{"compound": "SnCoNa2O4", "space_group": "P2/m", "method": "HSE", "formation energy [eV/atom]": -1.69}
{"compound": "InAuZr", "space_group": "P63mc", "method": "RPA@r²SCAN", "formation energy [eV/atom]": -0.48}
{"compound": "ZnLa2Ca", "space_group": "P4/mmm", "method": "GGA-PBEsol", "formation energy [eV/atom]": -0.10}
{"compound": "Mn2WSi", "space_group": "Fm-3m", "method": "GGA-PBEsol", "formation energy [eV/atom]": -0.36}
{"compound": "MoPd3", "space_group": "Pmmn", "method": "DFT-LDA", "formation energy [eV/atom]": -0.12}
{"compound": "RhLuF6", "space_group": "R-3", "method": "WC", "formation energy [eV/atom]": -2.69}
{"compound": "Mo2ReS3Se2Te", "space_group": "Cm", "method": "HSE06+D3(BJ)", "formation energy [eV/atom]": -0.62}
{"compound": "RhRuTa2", "space_group": "Fm-3m", "method": "PET-OMat-S (machine-learned potential)", "formation energy [eV/atom]": -0.24}
{"compound": "Zn2AuTi", "space_group": "F-43m", "method": "DFT-LDA", "formation energy [eV/atom]": -0.30}
{"compound": "Sc5P4As", "space_group": "Immm", "method": "GGA-PBEsol", "formation energy [eV/atom]": -1.53}
{"compound": "V2NP", "space_group": "P63/mmc", "method": "PET-OMAD-S (machine-learned potential)", "formation energy [eV/atom]": -1.08}
{"compound": "Ru3Ta5", "space_group": "P4/mmm", "method": "HSE", "remark": "doubtful: it includes the strain energy of another functional's geometry", "formation energy [eV/atom]": -0.41}
{"compound": "Ba5OSe4", "space_group": "Immm", "method": "GGA-PBEsol", "formation energy [eV/atom]": -2.08}
{"compound": "Nb5TaN6", "space_group": "P-62m", "method": "DFT-LDA", "formation energy [eV/atom]": -1.58}
{"compound": "InSc2N3", "space_group": "Cmcm", "method": "HSE", "formation energy [eV/atom]": -1.27}
{"compound": "GaCuI4", "space_group": "I-4", "method": "PET-OMat-S+D3(BJ) (machine-learned potential)", "formation energy [eV/atom]": -0.66}